[r²SCAN+rVV10] rock salt AlN with Be on 8.33% of the cation sites and Sn on 8.33% of the cation sites, stress-free, one quasi-random Al40Be4Sn4N48 cell (remark: this method missed its lab check): energy difference from the wurtzite phase, E − E_wurtzite = 367.2 meV per formula unit
[DFT (LDA)] zinc blende GaN with Li on 16.7% of the cation sites and Nb on 16.7% of the cation sites, stress-free, one quasi-random Ga32Li8Nb8N48 cell (remark: not checked against measurements): energy difference from the wurtzite phase, E − E_wurtzite = -17.6 meV per formula unit
[DFT (LDA)] ZnO:Ti with compensating cation vacancies, layered hexagonal with the layers fixed flat, cation-site fractions 4.17% Ti and 4.17% vacant, stress-free, one quasi-random Zn44Ti2O48 cell (remark: not checked against measurements): energy difference from the wurtzite phase, E − E_wurtzite = 81.6 meV per formula unit
[DFT-PBEsol] NaCl-type AlN with 12.5% Mg and 12.5% Hf substitution on the cation sublattice, stress-free, one quasi-random Al36Mg6Hf6N48 cell (remark: the same calculation in r2SCAN+rVV10 missed its lab check): energy difference from the wurtzite phase, E − E_wurtzite = 63.9 meV per formula unit